Within r2SCAN+rVV10, the etch step (*Si)2(*SiCl)SiCl + Cl(g) → Si-Cl-Si, with the radical bridging the two atoms whose bond has parted (Cl• breaking the Si-Si dimer bond; doped with P; P in place of a subsurface Si, two bonds from the site) on mono-Cl-terminated Si(100)-(2×1) (one Cl bonded to each dimer atom) (1.18 nm² surface cell) (remark: not checked against measurements; a structure isn't fully relaxed; without the halogen atom's spin-orbit coupling) is found to have an energy of the product relative to the separated reactants of -1.29 eV. Within r2SCAN+rVV10//rev-vdW-DF2, H abstraction from CH3OH* forming CH3O* and H* on Rh(211) functionalized with 1.7 acac per nm² (1.78 nm² cell, acac: acetylacetonate) (remark: not checked against measurements; the slab's lower magnetic state isn't used) is found to have a reaction energy for separately adsorbed reactants and products of -0.37 eV. Within r2SCAN+rVV10//rev-vdW-DF2, the reaction HCHO* → HCO* + H* on Mo(110) precovered with 1.7 C6H6 per nm² (1.75 nm² cell) (remark: not checked against measurements) is found to have a reaction energy for separately adsorbed reactants and products of -0.53 eV. The etch step (*N)2(*NH)SiF + HF(g) + HF(g) → (*N)(*NH)SiF2 + *NH + HF(g) (HF breaking the Si-N back bond (to *N), with a second HF as the proton's relay) on (0001) surface of β-Si3N4 with 6.0 NH2 nm⁻² and 6.0 NH nm⁻² (1.50 nm² surface cell) was studied in RPBE//r2SCAN+rVV10 (remark: not checked against measurements), where its ΔE_r from isolated reactants to desorbed products equals 0.89 eV, its overall reaction energy at the most favorable site found, separated reactants to separated products equals 0.13 eV and its energy of the adsorbed product state with respect to the separated reactants equals 0.79 eV. Within r2SCAN+rVV10//rev-vdW-DF2, the reaction C2* → 2 C* on Al/Ru-terminated RuAl(110) (remark: not checked against measurements; the slab's lower magnetic state isn't used) is found to have a reaction energy for separately adsorbed reactants and products of -0.88 eV. the reaction cyclo[C(CH2)CCHCHCH]* → cyclo[C(CH)CCHCHCH]* + H* on Si-terminated PtSi(011) (axes b < a < c) precovered with 15.8 Si per nm² (1.58 nm² cell) was studied in rev-vdW-DF2 (remark: not checked against measurements; the surface itself rearranges; the layer rearranges into a lower form than its reference; an adsorbed state may be short-lived; the search may have missed a lower arrangement of the layer), where its reaction energy for separately adsorbed reactants and products equals 0.33 eV. Within RPBE//r2SCAN+rVV10, the reaction ZnEt2 → ZnEt* + Et* (dissociative adsorption) on bare AlN film surface, (10-10) orientation (0.93 nm² surface cell) (remark: not checked against measurements) is found to have an E(product) − E(separated reactants) of -1.21 eV. Within rev-vdW-DF2, the reaction H2* + Cl* → HCl* + H* on Si-terminated CoSi2(111) precovered with 9.9 Cl per nm² (surface cell area 1.12 nm²) (remark: not checked against measurements; the surface itself rearranges; the layer rearranges into a lower form than its reference; the layer has a lower arrangement that the search missed; may include a further rebuilding of the surface) is found to have a reaction energy for separately adsorbed reactants and products of -0.11 eV. Within rev-vdW-DF2, the elementary step CH2C(O)CHCC* + * → CH2CCHCC* + O* on NiAl(100) with Al termination (remark: not checked against measurements) is found to have a reaction energy for separately adsorbed reactants and products of -0.19 eV. Within rev-vdW-DF2, the reaction RhCl(CO)* → RhCl* + CO* on Si-terminated MnP-type RhSi(011) (axes b < a < c) precovered with 15.2 Si per nm² (1.58 nm² cell) (remark: this method puts whole depositions too far uphill; an adsorbed state may be short-lived; the surface itself rearranges) is found to have a reaction energy for separately adsorbed reactants and products of 0.34 eV. Within RPBE//rev-vdW-DF2, the reaction SiH2OCH(CH3)2* → CH3CH(CH3)O* + SiH2* on Si/Ti-terminated C54-TiSi2(131) (axes a < b < c) (remark: not checked against measurements) is found to have a reaction energy for separately adsorbed reactants and products of -0.49 eV.